Calculated properties

According to HSE06+D3(BJ), 1T-niobium diselenide (+3.6% shear strain between [11-20] and [0001]) (remark: without LO-TO splitting) has a highest-frequency Γ mode without LO–TO splitting of 335 cm-1.
According to HSE06 hybrid DFT, W3S8O (Cmmm) (remark: doubtful: the cell and its end members may not have kept one structure) has a mixing energy relative to WO3 and WS3 in the P6/mmm structure of 200.1 meV/atom.
Measurements on unstrained GeTe (R3m) find a thermal conductivity of 8 W/(m K) (300 K). According to DFT (PBEsol), rhombohedral germanium monotelluride (+0.5% biaxial strain in the (0001) plane) has a lowest zone-center optical phonon frequency (negative if imaginary) of 69.38 cm-1 and a c-axis component of the lattice thermal conductivity tensor at 300 K of 3.344 W m-1 K-1.
At the DFT (PBEsol) level, TaWGe (P4/nmm) (remark: without LO-TO splitting) shows a highest-frequency Γ mode without LO–TO splitting of 259 cm-1.
At the DFT (PBEsol) level, Nb8AsP7 (Cmm2) (at 6 GPa) (remark: without LO-TO splitting) shows a highest-frequency Γ mode without LO–TO splitting of 428 cm-1.
At the DFT (PBEsol) level, Zn8Se5Te3 (P3m1) shows a bulk modulus of 58 GPa.
At the GAM level, BiTaS4 (I41/a) shows a mean atomic volume of 26 A^3/atom.
At the DFT (PBEsol) level, YPtAs (P63mc) shows a ΔE_f of -1.2 eV atom⁻¹.